Computed values

Within RPBE//rev-vdW-DF2, the reaction SiH2Cl* → SiHCl* + H* on Si-terminated NiSi2(111) (remark: not checked against measurements) is found to have a reaction energy (each species adsorbed separately) of 0.06 eV. potassium interstitial in amorphous Ta<sub>2</sub>N (largest-void insertion with ionic relaxation, mean of the per-site values) was studied in RPBE on r2SCAN geometries (remark: not checked against measurements; a learned potential made the glass), where its solution energy (against bulk K) equals 3.46 eV. Within r2SCAN+rVV10, the reaction Si-CH3 + H2 → Si-H + CH4 of one molecule with one Si-CH3 bond in porous organosilicate glass (SiCOH) with two methyl groups to three Si (modelled as Si27C18O45H54) (at one 1.84 Å bond picked as typical, with the attacked Si bonded to 3 O and 1 C, and the leaving C to 3 H and 1 Si at angles of 111°, 111° and 112° to the bond, at the transition state) (remark: the glass is a bond-switching model; other bonds change too) is found to have an imaginary wavenumber with the rest of the glass held still of 1264 cm-1, a distance from the attacked Si to the leaving C of 2.19 Å, a distance from the attacked Si to the molecule's attacking H of 1.69 Å, a distance from the molecule's attacking H to the transferred H of 1.13 Å and a distance from the leaving C to the transferred H of 1.36 Å. Within PBEsol on r2SCAN+rVV10 geometries, Nd/F co-substituted anatase TiO<sub>2</sub> with 1 Nd on the Ti sublattice and 1 F on the O sublattice per 8 f.u. (lowest in energy of the configurations sampled, Cm structure relaxed to zero stress, undistorted anatase axes a ≤ b) (remark: this method missed its lab check; its symmetry isn't settled) is found to have an optical permittivity along a of 5.71, an optical permittivity along b of 6.27 and an optical permittivity along c of 5.70. Within r2SCAN+rVV10, a substrate-free film of 6 cation layers cut parallel to (10-10) from a wurtzite-type GaN crystal (P63mc) (2×1 surface unit cell, area 33 Å², HF adsorbed on both sides, 3 on each) (remark: not checked against measurements) is found to have a change from the bulk in the spacing between cation layers 1 and 2 (counted from the surface, mean of both faces) of -0.2 %, a change from the bulk in the spacing between cation layers 2 and 3 (counted from the surface, mean of both faces) of -0.1 % and a change from the bulk in the spacing between cation layers 3 and 4 (counted from the surface, mean of both faces) of -0.1 %. Within r2SCAN+rVV10, wurtzite-structure Al<sub>0.75</sub>Sc<sub>0.25</sub>N with 8.33% of its cation sites occupied by B ((0001) film, +1% biaxial strain, one Al<sub>32</sub>Sc<sub>12</sub>B<sub>4</sub>N<sub>48</sub> SQS) is found to have a mean Born effective charge of N (perpendicular to c) of -2.69 e and a mean Born effective charge of N (along c) of -2.89 e. Within transition-state theory on ωB97M-V//r2SCAN+rVV10, the reaction Si2H6(g) → SiH3* + SiH3* (dissociative adsorption) at the two atoms of one dimer (bare Si and bare Si) on otherwise H-covered Si0.75Ge0.25(001)-2×1, strained to the lattice of Si (−1.0%) (2.36 nm² cell) (remark: r2SCAN+rVV10 missed its lab check on barriers; one random arrangement of the alloy) is found to have a log10 of the rate of crossing the barrier in s⁻¹ (from the gas at 1 Torr, per free site, 400 °C) of 0.4, a log10 of the rate of crossing the barrier in s⁻¹ (from the gas at 1 Torr, per free site, 600 °C) of 0.8, a log10 of the rate of crossing the barrier in s⁻¹ (from the gas at 1 Torr, per free site, 800 °C) of 1.1, a log10 of the rate of crossing the barrier in s⁻¹ (from the gas at 1 Torr, per free site, 1000 °C) of 1.4, a log10 of the rate constant of crossing the barrier in s⁻¹ (from the adsorbed state, 400 °C) of 7.4 and a log10 of the rate constant of crossing the barrier in s⁻¹ (from the adsorbed state, 600 °C) of 8.6. Within harmonic transition-state theory on rev-vdW-DF2, the elementary step Rh(C<sub>2</sub>H<sub>5</sub>)(CO)<sub>2</sub>* + H* → Rh(CO)<sub>2</sub>* + C<sub>2</sub>H<sub>6</sub>* on Rh(111) (remark: this method missed its lab check on barriers) is found to have a log10 of the forward rate constant in s⁻¹ (200 °C, per site at unit coverages) of 2.2, a log10 of the forward rate constant in s⁻¹ (300 °C, per site at unit coverages) of 4.5, a log10 of the forward rate constant in s⁻¹ (400 °C, per site at unit coverages) of 6.1 and a log10 of the backward rate constant in s⁻¹ (300 °C, per site at unit coverages) of 4.7. Al on Hf's site in monoclinic HfO2 (P21/c) (charge +1, spin 1, about C1 symmetry, nucleus: Hf with 7 O at 2.03 to 2.25 Å, 2.25 Å from the atom with the most spin) was studied in r2SCAN on HSE06 geometries (remark: a lower, rearranged state exists; the isotropic part lacks core polarization), where its isotropic ¹⁷⁷Hf hyperfine coupling a equals -14.8 MHz and its axial ¹⁷⁷Hf hyperfine coupling b (A∥ = a + 2b) equals -0.54 MHz. Within DD-PBE0, V_O in a-In-Ga-O (In:Ga = 3:1) (remark: a learned potential made the glass; not checked against measurements; only 10 of 32 sites gave a value; in r2SCAN it would probably ionise first at most sites; a larger cell would probably lower r2SCAN's barrier at most sites) is found to have a standard deviation over sites of the lowest single-hop barrier (charge 0, the vacancy moves) of 0.77 eV. Within r2SCAN+rVV10, 2,2,6,6-tetramethyl-3,5-heptanedione (enol) adsorbed on a-Si<sub>3</sub>N<sub>4</sub> with 4.3 NH<sub>2</sub>/nm² and 4.3 NH/nm² (2.33 nm² surface unit cell) (remark: one patch of a glass that a learned potential made; the slab has a lower form) is found to have a change in the cell's dipole moment on adsorption (positive if its positive end points outward) of 0.42 e Å, a zero-point correction to the adsorption energy of 0.04 eV and a harmonic entropy of adsorption (250 °C, 1 bar) of -190 J/(mol K). Within B2GP-PLYP-D3(BJ)//ωB97X-D3(BJ), dissociative electron capture by gaseous InH<sub>2</sub>(NiPr<sub>2</sub>) to give InH(NiPr<sub>2</sub>)⁻ and atomic hydrogen (remark: not checked against measurements) is found to have a thermochemical threshold energy at 0 K of 1.29 eV.